Calculated properties

r2SCAN+rVV10 gives zirconium diiodide [Pmn2$_1$, No. 31] a magnetic moment of 0.00 μB/atom. r²SCAN predicts that BaPdO$_2$ [Cmcm, No. 63] has an atomic volume of 19.0 Å3/atom. GGA-PBEsol predicts that IrSb [P6$_3$/mmc, No. 194] has a magnetic moment of 0.00 μB/atom. r2SCAN+rVV10 gives Sr$_3$GeN$_3$ [R$\bar{3}$, No. 148] a calculated band gap of 0.37 eV. r²SCAN gives the (0001) surface plane of HfMn$_6$GaGe$_5$ [P6mm, No. 183] a ΔE_O* (r2SCAN) of -0.46 eV, a ΔE_N* (r2SCAN) of -0.42 eV and an E$_{ads}$(N) − E$_{ads}$(O) (r2SCAN) of 0.038 eV. r2SCAN+rVV10 gives KLa$_2$Te$_3$ [P$\bar{3}$m1, No. 164] an E$_{form}$ of -1.77 eV atom⁻¹. r2SCAN+rVV10 gives BaPd$_2$Zn$_3$ [Cmcm, No. 63] a modulus of elasticity in shear of 26 GPa and an E of 69 GPa. RPBE gives the (3 0 1) surface plane of CoPt$_8$ [I4/mmm, No. 139] (remark: on (301), next to Pt) a RPBE activation energy for CH$_4$ dissociation from the gas phase of 1.07 eV, a CH$_4$ dissociation TS energy (RPBE) of 1.07 eV and a final-state energy E$_{FS}$ for CH$_4$ dissociation (adjacent fragments, RPBE) of 0.44 eV. r²SCAN gives the (001) surface of ZrTiGe [I4/mmm] a surface energy of 1.73 J/m². r²SCAN gives Fe$_2$Pd$_5$ [C2/c, No. 15] a crystal density of 10.61 g/cm³, a formation energy with respect to competing phases of 32 meV atom⁻¹, a cohesive energy (E$_{coh}$) of 4.39 eV atom⁻¹ and a density of states at the Fermi energy of 0.62 per eV per atom. HSE06 with spin-orbit coupling where it matters, over all directions predicts that Sr$_3$Zr$_2$O$_7$ [Ccce, No. 68] has a conduction-band effective mass of 0.93 m0. r2SCAN+rVV10 predicts that BiAsS3 [Pnma] has an atomic volume of 24.8 Å3/atom. HSE06 predicts that Pb$_3$GeSe$_4$ [Pm$\bar{3}$m, No. 221] has a calculated band gap of 0.24 eV. r2SCAN+rVV10 gives NaDySe2 [R-3m] (remark: 4f moments left out) a magnetic moment of 0.00 μB/atom. r2SCAN+rVV10 gives the (1 1 $\bar{1}$) surface plane of monoclinic hafnia a surface energy of 1.49 J/m². r²SCAN gives Ba$_2$Sc$_2$O$_5$ [Pbam, No. 55] a vertical energy gap from the conduction band edge to the next band up of 0.16 eV, a minimum splitting between the top two valence bands near the VBM of 0.00 eV, a minimum eigenvalue of the hole effective-mass tensor of 2.67 m0, a highest hole effective mass in any crystal direction of 26.72 m0, an energy separation between the VBM and the opposite-spin valence band edge of 0.00 eV and a separation ΔE between the top valence band and the next lower band at the hole band edge of 0.00 eV.